Computed values

intermetallic Co3Ni (R-3m), (11-20) surface, 3.7 Å film by HSE06 => net moment 1.75 μB/atom
HfGe2SiO8 (C2/m), Sb substituting for Ge, 1 in 4 by PBEsol => substitution energy 2.60 eV
intermetallic Ta5Nb4Pd (P4/mmm) by HSE06 => density of states within about 0.2 eV of the Fermi level 0.902 states/eV per atom
lanthanum indium germanide (La4InGe) (P21/m), K_La (next to 2 Ge and 1 In), 1 in 16 by HSE06 => density of states within about 0.4 eV of the Fermi level 0.791 states/eV per atom
intermetallic PtNi2Cu3 (P3m1), (11-20) surface, 7.8 Å film by r2SCAN => net moment 0.27 μB/atom
GaAl2P2As (Cm), neutral P vacancy (next to 2 Al and 2 Ga), 36-atom cell, from the pure elements by r2SCAN+rVV10 (remark: doubtful: it includes the strain energy of another functional's geometry) => defect formation energy 4.25 eV
titanium tantalum carbide (TiTa5C3) (R3), V_Ta^0 (site 2 of 3), 36-atom cell by r2SCAN+D3(BJ) => density of states within about 0.4 eV of the Fermi level 0.469 states/eV per atom
In4AlPAs4 (I-4m2), (100) surface, 4.2 Å film by r2SCAN => surface energy 0.53 J/m2
intermetallic Y2PdAg (P4/mmm), C_i^0, 32-atom cell, from the pure elements by r2SCAN => defect formation energy 0.09 eV
intermetallic Sr2PdAg (Fm-3m) by r2SCAN => lattice constant a 7.591 Å, density 5.915 g/cm³, mean distance to the nearest neighbour 3.287 Å, shortest distance between two atoms 3.287 Å
Cd8S7Se (Pmm2), S_Cd^0 (site 5 of 6), 32-atom cell by r2SCAN => mean outward shift of the defect site's first shell of neighbours 0.000 Å, largest shift of a host atom 0.435 Å
intermetallic Mn2Fe4Pt3Ni3 (P4mm) by r2SCAN => density of states within about 0.4 eV of the Fermi level 0.661 states/eV per atom, spin polarisation near the Fermi level -56.41 %, shear modulus (Hill average) 75.57 GPa, Young's modulus (Hill average) 198.8 GPa, elastic constant C11 289.4 GPa, elastic constant C12 80.11 GPa
orthorhombic copper germanate, Bi_Cu, 1 in 6 by vdW-DF2 (remark: not the ground state; doubtful: the moment doesn't fit the electron count, so bands are partly filled on this k-mesh) => net spin moment of the cell 1.665 μB, largest spin moment on one atom 0.449 μB
lanthanum gallium oxide (La3GaO) (P4/mmm), (110) surface, 10.7 Å film by HSE06 => work function 2.76 eV
NiPdAuZn (Pmmm) by PBEsol (remark: doubtful: the cell and its end members may not have kept one structure) => energy of mixing from Ni2AuZn and Pd2AuZn in the P4/mmm structure 4.010 meV/atom
intermetallic AgCu2Ga2 (P4/mbm) by HISS => density of states within about 0.4 eV of the Fermi level 0.152 states/eV per atom
lanthanum gallium selenide (La5GaSe4) (I4/m), (100) surface, 4.8 Å film by r2SCAN+D4 => density of states within about 0.2 eV of the Fermi level 0.757 states/eV per atom
europium magnesium antimonide (EuMg2Sb2) (P-3m1), Yb_Eu, 1 in 6 by PBEsol => substitution energy 0.40 eV
MgPd4Sb (C2/m), neutral Pd vacancy (next to 3 Mg, 7 Pd and 2 Sb), 36-atom cell, from the pure elements by r2SCAN (remark: doubtful: it includes the strain energy of another functional's geometry) => defect formation energy 0.65 eV
alpha-Li2IrO3 (C2/m), Bi substituting for Ir, 1 in 6 by PBEsol => substitution energy -0.26 eV
L12 NbRu3, Ir_Nb, 1 in 8 by r2SCAN+rVV10 (remark: doubtful) => substitution energy 0.97 eV
intermetallic Nb6Mo5Pt (Immm) by r2SCAN => energy of formation -0.24 eV/atom
hafnium zinc carbide (Hf2ZnC) (Cmcm), (001) surface, 8.9 Å film by r2SCAN => density of states within about 0.2 eV of the Fermi level 0.457 states/eV per atom
tantalum tin selenide (TaSn3Se8) (P-3m1), V_Sn^0 (site 2 of 2), 36-atom cell by HLE17 => density of states within about 0.4 eV of the Fermi level 0.558 states/eV per atom
zirconium tantalum molybdenum sulfide (ZrTaMo2S8) (P-6m2), Se_S (site 1 of 4), 1 in 32 by rev-vdW-DF2 => density of states within about 0.4 eV of the Fermi level 0.293 states/eV per atom
Sn2CN2O (Pccn), Br_O, 1 in 8 by DD-r2SCANH (remark: doubtful) => calculated widest gap near the Fermi level 1.411 eV
zirconium tungsten boride (ZrW13B14) (C2) by r2SCAN => density of states within about 0.4 eV of the Fermi level 0.350 states/eV per atom
intermetallic MnCo3 (P-6m2), (11-20) surface, 3.7 Å film by HSE06 (remark: doubtful: the cells may differ in a second way, such as a distortion that only some of them made, so their differences needn't come from the stated change) => largest spin moment on one atom 4.172 μB
Co2PtCu4Al3 (P3m1), neutral Cu-on-Co antisite (11-fold site), 30-atom cell by PBEsol+DMFT => largest lasting moment of a d shell in the paramagnet 0.859 μB, largest instantaneous moment of a d shell 1.548 μB
beta-nickel(II) pyrophosphate, (110) surface, 9.9 Å film by HSE06 (remark: not the ground state) => electron affinity 3.82 eV
Zr4N (Cmce), (110) surface, 8.4 Å film by HSE06 => work function 2.93 eV
barium magnesium tin antimonide (Ba2Mg4Sn3Sb) (P-4m2) by r2SCAN => density of states within about 0.4 eV of the Fermi level 0.205 states/eV per atom